Computed values

w-BN (P63mc) | vdW-DF-cx | relative energy E_rel (reference: P63/mmc structure) -99.34 meV atom⁻¹